Calculated properties

## gaseous ScH(NMe2)2⁺, doublet, cation of: bis(dimethylamido)hydridoscandium
ωB97X-D3(BJ) results
lowest Hirshfeld spin population on one dimethylamido ligand: 0.00
highest Hirshfeld spin population on one dimethylamido ligand: 0.95